## free-standing (100) slab of polar orthorhombic (Pca21) ZrO2 with 4 cation layers, polar axis c, bare
r²SCAN+rVV10 results
remark: not checked against measurements; it may have no barrier to the lower form; only metastable
surface energy (mean of both faces): 2.14 J/m2
relative energy with the bulk monoclinic (P21/c) phase set to zero: 892.8 meV per cation
ΔE above the lowest-energy configuration found for the same film: 177 meV per cation
absolute difference in E_vac between the top and bottom surfaces: 0.34 eV

## a free-standing (100) film of 6 cation layers cut from antipolar orthorhombic (Pbca) HfO2, indexed on a 10.0 × 5.2 × 5.0 Å cell, with 1 NH3 taken up on each face per 26 Å² cell
PBEsol on r²SCAN+rVV10 geometries results
remark: not checked against measurements
surface energy (mean of both faces, relative to the crystal and free NH3 at 0 K): 0.98 J/m2
energy above the monoclinic bulk (space group P21/c), with NH3 referenced to the free molecule at 0 K: 310.3 meV per cation
bulk energy of the parent phase with respect to monoclinic P21/c bulk: 42.3 meV per cation
adsorption energy per NH3 relative to the bare film (negative if favorable): -1.590 eV

## a free-standing (110) film of 8 cation layers cut from polar orthorhombic (Pca21) Hf0.5Zr0.5O2, polar axis c, Hf and Zr in alternate planes, with 1 × (3 O replaced by 2 N) on each face per 37 Å² cell
r²SCAN on r²SCAN+rVV10 geometries results
remark: not checked against measurements
surface energy (mean of both faces, relative to the crystal and free NH3 and H2O at 0 K): 3.68 J/m2
E − E_ref (ref.: bulk monoclinic P21/c with isolated NH3 and H2O at 0 K): 1113.2 meV per cation
bulk energy of the parent phase with respect to monoclinic P21/c bulk: 55.3 meV per cation
reaction energy per 3 O replaced by 2 N in the bare film, consuming NH3 and releasing H2O (negative if favorable): 4.505 eV
absolute difference in E_vac between the top and bottom surfaces: 0.35 eV